ordered SrMg0.5Hg1.5 (Cm) (in the Sr2MgIn3 lattice) was studied in PBEsol, where its D(E) averaged from about 0.2 eV below to about 0.2 eV above E_F equals 0.739 states/eV per atom.
RhIrV2 (Cmmm) (+1.8% shear, axes [100] and [001]) was studied in HISS, where its D(E) averaged from about 0.2 eV below to about 0.2 eV above E_F equals 0.157 states/eV per atom.